1. ordered Si0.5Ge0.5 (space group Pmma, #51): rSCAN calculated energy gap 0.6 eV; vs experimental value: Si0.5Ge0.5 (alloy, amorphous): optical gap 1.45 eV (film, hydrogenated a-Si,Ge:H, about 50 at.% Ge, glow discharge, Tauc plot)
2. MgAgAs-type ScAuSn, +3% uniaxial strain along [001], other dimensions held: GW (G0W0 from PBE) (remark: doubtful: the gap is so narrow that the bands may be crossed or inverted) calculated energy gap 0.0 eV